Simulation summary

r²SCAN+U predicts that monoclinic LaBiCrO6 in #9 has a bulk modulus of 130 GPa. r2SCAN meta-GGA gives orthorhombic La2PtCu3 in #69 a bulk modulus of 84 GPa. r2SCAN meta-GGA gives monoclinic PbHg2O4 in #12 a bulk modulus of 94 GPa. r2SCAN meta-GGA predicts that rhombohedral Y2W2O7 in #160 has a bulk modulus of 181 GPa. r2SCAN meta-GGA gives orthorhombic AgMg2InSe4 in #31 a bulk modulus of 49 GPa. r²SCAN+D4 gives Nb2PtTe6 in C2/m a bulk modulus of 30 GPa. r2SCAN meta-GGA predicts that TbRh3Be2 in P6/mmm has a bulk modulus of 166 GPa. r2SCAN meta-GGA predicts that orthorhombic Sr3Ga2O6 in #60 has a bulk modulus of 75 GPa. r2SCAN meta-GGA gives triclinic Y4Ti3O12 in #2 a bulk modulus of 183 GPa. r2SCAN meta-GGA gives orthorhombic MgZnO2 in #33 a bulk modulus of 137 GPa. r2SCAN meta-GGA predicts that tetragonal Ti4ZnIn3 in #123 has a bulk modulus of 100 GPa. r2SCAN meta-GGA gives monoclinic Bi3InTa4O16 in #3 a bulk modulus of 99 GPa.